DFT results

Compound  System  Theory  Remark  Intensity-weighted mean harmonic frequency [cm-1]  Harmonic wavenumber ν̃ of the deuterated analogue (D instead of H) [cm-1]
amorphous SiO2 with 4.1 OH per nm²  band of the O-H stretch of hydrogen-bonded OH bonded to Si (2 modes per cell) at the reacting site before the step O-H* + O-MoOCl3* → (O)2MoOCl2* + HCl (earlier: MoOCl4 binds at O-H and loses Cl as HCl), 1.5 nm² cell  r2SCAN+rVV10  such values missed their lab check in r2SCAN+rVV10; one small patch, and a learned potential made the glass  3610  2633